Q: What does AM05 give for neutral Ir_i in Hg1 Ir2 O6 [P-31m] (27-atom cell)?
A: The electronic density of states near the Fermi level (within about 0.4 eV) is 0.617 states/eV per atom, the total spin moment ms of the cell is 0.000 μ_B and the max. atomic spin moment ms is 0.000 μ_B.

Task: estimate the HSE06 result for O11 Sr4 Ti4 [Pmm2].
Answer: electronic density of states near the Fermi level (within about 0.4 eV) 0.152 states/eV per atom, spin polarization around the Fermi energy 58.60 % and max. atomic spin moment ms 0.278 μ_B

Task: estimate the GGA-PBEsol result for neutral Ga_Hf in Ga9 Hf2 Mg1 [P4/mmm] (24-atom cell).
Answer: electronic density of states near the Fermi level (within about 0.4 eV) 0.405 states/eV per atom

Task: estimate the r²SCAN result for neutral V_Al in Al1 Sc2 Si2 [Immm] (40-atom cell).
Answer: electronic density of states near the Fermi level (within about 0.4 eV) 0.472 states/eV per atom

Q: What does vdW-DF3-opt2 give for neutral Pd_Ga in ordered PdGa0.25Al0.75 [R3] (32-atom cell)?
A: The electronic density of states near the Fermi level (within about 0.4 eV) is 0.361 states/eV per atom.

Q: What does r2SCAN+SOC give for Nb1 Pd5 Zn1 [P4/mmm]?
A: The electronic density of states near the Fermi level (within about 0.4 eV) is 0.236 states/eV per atom.

Task: estimate the r²SCAN result for Al5 Mg1 Pt1 [P4/mmm].
Answer: electronic density of states near the Fermi level (within about 0.4 eV) 0.310 states/eV per atom

Task: estimate the r²SCAN result for B2 Mn1 Mo4 Si1 [Fmmm] (remark: not the ground state).
Answer: electronic density of states near the Fermi level (within about 0.4 eV) 0.530 states/eV per atom, spin polarization around the Fermi energy 19.31 % and max. atomic spin moment ms 2.741 μ_B

Q: What does HSE06 give for neutral Ti_Cu in Cu4 Hf2 Si4 Ti1 [C2/m] (33-atom cell)?
A: The electronic density of states near the Fermi level (within about 0.4 eV) is 0.317 states/eV per atom.

Q: What does GGA-PBEsol give for neutral V_La (12-fold site) in In11 La3 Pd1 [P4/mmm] (30-atom cell)?
A: The electronic density of states near the Fermi level (within about 0.4 eV) is 0.491 states/eV per atom.

Q: What does r²SCAN give for Bi_Ag (site 1 of 2) in 4H-Ag (1 in 48)?
A: The electronic density of states near the Fermi level (within about 0.4 eV) is 0.257 states/eV per atom.

Q: What does GGA-PBEsol give for a neutral Si vacancy in Ta3Si2 [P4/mbm] (30-atom cell)?
A: The electronic density of states near the Fermi level (within about 0.4 eV) is 0.459 states/eV per atom.